Crystal & Space group & Case & Method & Lowest zone-center optical phonon frequency (negative if imaginary) [cm^-1] \\
\hline
marcasite FeS$_2$ & - & +1.6% uniaxial strain along [001] & PET-MAD-S 1.6+D3(BJ) (machine-learned potential) & 199.8 \\
NbWTe4 & P-6m2 & - & rVV10 & 21.26 \\
NbCrN2 & P-6m2 & - & MACE-MPA-0 (machine-learned potential) & 162.3 \\
CoAg & P$\bar{3}$m1, trigonal & - & EAM (force field) & 61.65 \\